Computed values

Formula  Case  Method  Remark  log₁₀ of the forward rate constant kf (s⁻¹) at 200 °C  log₁₀ of the forward rate constant kf (s⁻¹) at 300 °C  log₁₀ of the forward rate constant kf (s⁻¹) at 400 °C  log10 of the backward rate constant in site⁻¹ s⁻¹ at 300 °C and unit coverages  log10 γ at 300 °C, γ = reaction probability per gas-surface collision
reaction tmeda* → CH3N(CH3)CH2CHN(CH3)CH3* + H* on Si-terminated CoSi2(111)  tmeda: tetramethylethylenediamine  harmonic transition-state theory on rev-vdW-DF2  this method missed its lab check on barriers  2.4  4.3  5.6  4.2  -1.4